Simulation summary

Compound & Case & Theory & Remark & Result \\
\hline
a-InGaZnO$_{4}$ obtained at a quenching rate of 3 K ps⁻¹ & In atom (neighbours O at 2.13, 2.13, 2.22 and 2.28 Å; H at 1.77 Å; nearest metal Zn at 3.19 Å; 1.77 Å from the defect) at an O vacancy holding one H (charge -1; as H on metal; the missing O was bonded to 1 In, 1 Ga and 2 Zn; nearest metals Ga at 1.7 Å, Zn at 1.9 Å, In at 2.4 Å, Zn at 2.5 Å and Ga at 3.5 Å) & r²SCAN & such values missed their lab check, which had only other elements; a learned potential made the glass; it may ionize in a larger cell; metals trap two of the electrons, and in HSE06 such forms are almost never as stable as charge +1 & ¹¹⁵In quadrupolar coupling constant C_Q 313 MHz; η$_{Q}$ 0.22 \\
hydroxylated α-cristobalite SiO$_{2}$(101) (single silanols, 4.9 OH/nm²) & Cl atom (in Cl2HOZr; bonded to Zr; one of 2 alike) of the adsorbed product of the step O-ZrCl3* + H2O → O-ZrCl2(OH)* + HCl (earlier: ZrCl4 binds at O-H and loses Cl as HCl), surface concentration Γ = 0.61 nm⁻² & PBEsol ΔSCF on r2SCAN+rVV10 geometries & not checked against measurements; the product may have lower forms & Cl 2p3/2 core-level shift (CLS) from the line of Cl bound to Zr in gas-phase ZrCl$_{4}$ -1.81 eV \\
the reaction ZnCl* + H* → Zn* + HCl* on Ru(0001) & - & optB88-vdW//rev-vdW-DF2 & this method puts whole depositions too far uphill & energy change of the surface reaction, each species adsorbed on its own 1.37 eV \\